With r2SCAN on HSE06 geometries, we obtain for a substitutional Y impurity at the Hf site (Y_Hf) in HZO (HfZrO4) (Pc, monoclinic) (polar orthorhombic phase, Hf and Zr in alternate (001) planes, charge 0, spin 1/2, about C1 symmetry, nucleus: Y with 7 O at 2.15 to 2.43 Å, part of the defect, 4.66 Å from the atom with the most spin) (remark: a lower, rearranged state exists; the defect's images may have set the spin's place) a net spin on the atom (in its Voronoi cell) of 0.003 electrons.
With HISS, we obtain for a substitutional Ir impurity at the Ti site (Ir_Ti) in rutile titanium dioxide (P42/mnm, tetragonal) (spin-polarized, total moment 2 μB at charge state +1 and 1 μB at charge state 0) (remark: depends on the cell's size; such barriers missed their lab check, and real ones can be far lower) a classical capture barrier from the configuration-coordinate curves (electron capture at charge +1) of 0.79 eV and a Marcus capture barrier (electron capture at charge +1) of 0.69 eV.
With G0W0@r2SCAN + r2SCAN+rVV10 relaxation energies, we obtain for a substitutional Bi impurity at the Ga site (Bi_Ga) in gallium antimonide (GaSb) (remark: an unsure finite-size correction; spin-orbit coupling matters here, and is left out; a charge may not be stable; not converged with the cell's size; not checked against measurements) a transition level above valence band (+2/+1) of 0.10 eV.
With HSE06 ΔSCF, we obtain for a Ge atom (bonded to 2 Si at 2.39 to 2.69 Å and 2 Ge at 2.45 to 2.52 Å; 2.1 Å from the defect's centre; 6.6 Å into the Si0.5Ge0.5 from the interface) at a Ge vacancy (charge -2; 7.8 Å into the Si0.5Ge0.5 from the interface) in a stack of commensurately grown Si0.5Ge0.5 on the (001) surface of silicon (remark: atoms' shifts narrowly missed their lab check; one small model of the interface) a core-level Ge 2p binding-energy shift (relative to the same atom without the defect) of -0.90 eV.
Calculations on the reaction Te(C2H5)2(g) → TeC2H5* + C2H5* (dissociative adsorption; TeC2H5 goes to the In atom and C2H5 to the As atom) at two bonded surface atoms (bare In and bare As) on adsorbate-free InAs(110) (surface cell area 1.57 nm²) with rev-vdW-DF2//r2SCAN+rVV10 (remark: not checked against measurements) yield an adsorption energy before reaction (negative if bound) of -1.20 eV and a reaction energy (from the separated reactants to the product) of -1.33 eV.
Calculations on a single-atom Cl adsorbate on the Se face of unsupported Janus 2H WSSe monolayer with dielectric-dependent range-separated hybrid r2SCAN (remark: a charge is only barely stable) yield a most stable charge with Fermi level in mid gap of -1 e, a highest stable charge of 1 e and a lowest stable charge of -1 e.
Calculations on a N–Si defect pair (N_C–Si_C) in cubic carbon (C) (Fd-3m, cubic) (charge 0, spin 1/2, about Cs symmetry, nucleus: C with 4 C at 1.53 to 1.55 Å, 2.34 Å from the atom with the most spin, mean of 2 alike) with r2SCAN on HSE06 geometries yield a net spin on the atom (in its Voronoi cell) of 0.032 electrons.
With r2SCAN meta-GGA, we obtain for an O atom (bonded to 1 In, 1 Ga and 2 Zn; 2.81 Å from the defect) at an O vacancy holding one H (charge +1; as H on metal; the missing O was bonded to 1 Ga and 2 Zn; nearest metals Ga at 1.8 Å, Zn at 2.1 Å, Zn at 2.8 Å, Zn at 3.2 Å and Zn at 3.3 Å) in a-In–Ga–Zn–O with cation ratio In:Ga:Zn = 1:1:4 (remark: such values missed their lab check; a learned potential made the glass) a quadrupole coupling C_Q of ¹⁷O of 3.07 MHz and a field-gradient asymmetry η of 0.70.
With r2SCAN+rVV10, we obtain for α-quartz SiO2(0001), first with 9.7 F per nm², then with 5.6 HF per nm² adsorbed on top (surface unit cell of 1.44 nm²) (remark: a rebuilt layer, which a real surface needn't reach; from a provisional projection) a mean ICOHP of the intact back bonds to O before the modification (surface Si bonded to 1 F of the added atoms) of -9.15 eV and a mean ICOHP of the intact back bonds to O after the modification (surface Si bonded to 1 F of the added atoms) of -9.29 eV.
Calculations on the gas-phase dissociative electron attachment e⁻ + BBr3(py) → BBr2(py)⁻ + Br (py: pyridine) with CCSD(T)//ωB97X-D3(BJ) (remark: not checked against measurements) yield a thermochemical threshold energy at 0 K of 1.96 eV.
Calculations on Si3Ge in the P-4m2 structure with 4.17% Tl occupancy of the Si sublattice (1.5×10²¹ cm⁻³) (ordered-alloy crystal, periodically repeated neutral dopant, C2v site next to 2 Si and 2 Ge, fixed undoped r2SCAN cell, no spin–orbit coupling) with r2SCAN meta-GGA (remark: not checked against measurements; another form is close in energy, and other methods may prefer it) yield a dopant scattering potential for holes (rms matrix element times cell volume, between states 0.81 Å⁻¹ apart and 0.34 eV from the band edge) of 180 eV Å³.
With r2SCAN-D4/SMD//B3LYP-D4, we obtain for Si–Si bond cleavage in SiHF2-SiH3 (a cluster model of silicon) via acid hydrolysis with aqueous H3O⁺ (associative attack at 1 molar etchant, with 3 more water molecules included explicitly) (remark: this method missed its lab check; probably too high, as the hydronium must stay beside the bond) a Gibbs energy barrier at 25 °C (largest rise from the reactants or any minimum reached first) of 139.9 kJ/mol and a log10 of the Eyring rate per bond in s⁻¹ (25 °C, 1 mol/L of etchant) of -11.7.
With harmonic transition-state theory on rev-vdW-DF2, we obtain for HCOOH* → CHOH* + O* on Ru(0001) already carrying 2.0 × 10¹⁴ CH2CHCHCH2/cm² (1.02 nm² surface supercell) (remark: this method missed its lab check on clean surfaces' barriers; an adsorbed state may be short-lived) a log10 of the backward rate constant in s⁻¹ (300 °C, per site at unit coverages) of 2.6.
With PBEsol on r2SCAN geometries, we obtain for interstitial Bi (Bi_i) diffusion in cubic tungsten mononitride (WN) (Pm-3m, cubic) (remark: not checked against measurements; a lower path may be missing) a migration barrier (in all three dimensions) of 4.33 eV, a solution energy at the highest saddle (against bulk Bi) of 10.92 eV and a migration barrier as a true interstitial, never resting on a host atom's site of 4.49 eV.
Calculations on the reaction Ni(acac)2* → Ni(acac)* + acac* on Al/Ni-terminated NiAl(110) precovered with 4.9 C2H5 per nm² (1.64 nm² cell, acac: acetylacetonate) with optB88-vdW//rev-vdW-DF2 (remark: the same calculation in rev-vdW-DF2 missed its lab check on clean surfaces' barriers; the layer rearranges into a higher form than its reference, and a lower one may exist; getting through the layer probably has a higher barrier; DFT didn't follow the whole path) yield an activation barrier from the adsorbed reactant of 0.28 eV and an energy of the transition state relative to the gas-phase reactant of -0.77 eV.
With r2SCAN with semicore states, we obtain for an O atom (bonded to 1 Ga and 2 Zn at 1.82 to 1.94 Å) in a-Ga-Zn-O (cation ratio Ga:Zn = 1:5) (undefected host, quenched structure no. 7) (remark: such values missed their lab check; a learned potential made the glass) a quadrupole coupling C_Q of ¹⁷O of 4.38 MHz.
With HSE06 hybrid DFT, we obtain for a La–H defect pair (La_Hf–H_i) in tetragonal hafnium silicate (HfSiO4) (I41/amd, tetragonal) (charge -1, spin 1/2, about C1 symmetry, nucleus: La with 8 O at 2.31 to 2.50 Å and 1 H at 2.62 Å, part of the defect, 2.62 Å from the atom with the most spin) (remark: this charge is never the stable one; the isotropic part lacks core polarization) a principal ¹³⁹La hyperfine value (smallest in size) of -18.5 MHz, a principal ¹³⁹La hyperfine value (middle in size) of -19.3 MHz and a principal ¹³⁹La hyperfine value (largest in size) of -20.2 MHz.
Calculations on cleavage along a (100) plane doped with Ag at Mo sites in cubic molybdenum (Mo) (Im-3m, cubic) (Ag areal density 2.52 nm⁻², i.e. 1 per 4 in-plane primitive cells, uncharged cell, interlayer spacing 1.58 Å at the cut) with PBEsol on rescaled r2SCAN geometries (remark: the same calculation in r2SCAN missed its lab check; may be of another magnetic state) yield a change in the relaxed work of separation per Ag atom (its segregation energy from the crystal to the new surface, negative if it embrittles) of -2.81 eV and a relative change in the relaxed work of separation (from the pure crystal's) of -16.2 %.
Calculations on a surface Hf atom (bonded to 5 O and Cl, and to F of the adsorbate; 2.8 Å below the adsorbate-free surface's top heavy atom) beside reacted HF (split into F (on Hf) and H (on Cl)) on chlorinated monoclinic HfO2(-111), with 2.3 terminal Cl and 6.9 bridging Cl per nm² (coverage 0.76 per nm²) with r2SCAN on r2SCAN+rVV10 geometries (remark: other products may be lower) yield a Bader charge of Hf (ground state) of 2.60 e and a Bader charge of Hf (with the core hole, counting its charge) of 2.74 e.
With r2SCAN+rVV10, we obtain for the reaction 1/2 O2(g) → O(surface) on Ge(110) with 1 ML on-top H (one per top Ge) and 8.8 O/nm² adsorbed (surface unit cell of 1.36 nm²) (remark: this method missed its lab check on metals) a mean reaction energy (from zero up to this coverage) of -2.74 eV and a mean reaction energy (from 4.4 per nm² up to this coverage) of -2.71 eV.
With r2SCAN with semicore states, we obtain for an O atom (bonded to 3 Ga at 1.86 to 1.98 Å) in amorphous-phase Ga2O3 (undefected host, quenched structure no. 8) (remark: such values missed their lab check; a learned potential made the glass) a quadrupole coupling C_Q of ¹⁷O of 4.21 MHz.
Calculations on electron-attachment-induced OAc loss from gas-phase SiF3(OAc) giving SiF3⁻ with CCSD(T)//ωB97X-D3(BJ) (remark: not checked against measurements) yield a thermochemical threshold energy at 0 K of 3.11 eV.
With DD-RSH-CAM, we obtain for a substitutional Ta impurity at the Si site (Ta_Si) in beta-silicon nitride (P63/m, hexagonal) (remark: the carriers may be the host's own; a charge may not be stable; this method missed its lab check) a lowest stable charge of -5 e.
Calculations on an ordered monolayer of the phosphonic acid C12H27O3P (R-PO(OH)2 → RPO3H* + ½ H2, R = dodecyl) on bare Rh(111) with r2SCAN+rVV10 on rev-vdW-DF2 geometries (remark: not checked against measurements; a small difference, which magnifies errors) yield a reaction energy per added molecule (on going from 4.02 to 4.60 per nm², negative if favourable) of -2.6 eV.
Calculations on SiH2I2* → SiH2I* + I* on Ni/Si-terminated NiSi(111) with 1.9 Me-amd per nm² (1.54 nm² cell, Me-amd: N,N'-dimethylacetamidinate) with RPBE//rev-vdW-DF2 (remark: the layer rearranges into a higher form than its reference, and a lower one may exist; the saddle has no imaginary mode on a rigid slab; the search may have missed a lower arrangement of the layer; the barrier may be too low, as DFT didn't follow the whole path) yield a reverse activation barrier from the separately adsorbed products of 1.22 eV.
Calculations on the reaction Sc(tfac)2* + F* + Htfac(g) → Sc(tfac)3* + HF(g) (tfac = trifluoroacetylacetonate) at a top Sc atom (originally bonded to 5 F) on ScF3(100) surface at its five-coordinated site (surface unit cell of 1.62 nm²) with r2SCAN+rVV10 (remark: not checked against measurements; a state may be metastable; crowded by its periodic images; includes a rearrangement of the surface) yield a reaction energy of the ligand's uptake of 1.51 eV.
With PBEsol ΔSCF on r2SCAN+rVV10 geometries, we obtain for a C atom (bonded to H, 2 C and Mg; one of 2 alike) of intact adsorbed MgCp2 on bare W(110) slab (surface concentration Γ = 0.88 nm⁻²) (remark: its lab check passed, but had no case like this; partly dissociated, with a bond stretched by over 18%) a core-level C 1s binding energy (from the Fermi level, calibrated to one measured line) of 284.39 eV.
With r2SCAN+rVV10, we obtain for the reaction AsH* → As* + H* (decomposition of an adsorbed fragment; the group's H moves to a surface Si atom that is two bonds from its site) bridging the two atoms of one dimer (Si and Si) on otherwise clean Si(001)-2×1 (2.36 nm² cell) a lower bound on the transition state's imaginary frequency of 661 cm-1.
Calculations on gaseous NF2Cl (name: chlorodifluoroamine) with binary-encounter-Bethe (BEB) theory on Hartree-Fock orbitals with an ωB97M-V threshold (remark: this method missed its lab check) yield a peak total electron-impact ionization cross section of 6.19 Å².
With HSE06 hybrid DFT, we obtain for a C–H defect pair (C_B–H_i) in zinc-blende boron nitride (charge -1, spin 1/2, about Cs symmetry, nucleus: H with 1 C at 1.03 Å, part of the defect, 1.03 Å from the atom with the most spin) (remark: this charge is never the stable one) an isotropic ¹H hyperfine coupling a of -9.70 MHz, an axial ¹H hyperfine coupling b (A∥ = a + 2b) of 19.0 MHz, a net spin on the atom (in its Voronoi cell) of 0.012 electrons, a net s spin on the atom (in its PAW sphere) of -0.002 electrons and a net p spin on the atom (in its PAW sphere) of 0.002 electrons.
Calculations on a parallel bilayer of Bi2SeTe2 sliding from AbCaB CaBcA to AbCaB AbCaB stacking (stacking written from the bottom layer up, anion sites capitalized) with optB86b-vdW (remark: not checked against measurements; sensitive to the choice of valence shells) yield an interlayer binding energy (in AbCaB CaBcA stacking) of 23.07 meV/Å², a sliding barrier (out of AbCaB CaBcA stacking) of 47.02 meV per unit cell, a sliding barrier per area (out of AbCaB CaBcA stacking) of 2.958 meV/Å², a sliding barrier (out of AbCaB AbCaB stacking) of 15.65 meV per unit cell and a peak interlayer shear stress (out of AbCaB CaBcA stacking) of 569 MPa.
With r2SCAN meta-GGA, we obtain for an O atom (bonded to 2 In, 1 Ga and 1 Zn; 3.22 Å from the defect) at an O vacancy (charge +2; the missing O was bonded to 1 In, 2 Ga and 1 Zn; nearest metals In at 2.4 Å, Ga at 2.5 Å, Zn at 2.7 Å, Ga at 2.8 Å and Zn at 3.2 Å) in a-In–Ga–Zn–O with cation ratio In:Ga:Zn = 1:4:1 (remark: such values missed their lab check; a learned potential made the glass; includes a lasting rearrangement of the glass) a quadrupole coupling C_Q of ¹⁷O of 1.84 MHz and a field-gradient asymmetry η of 0.78.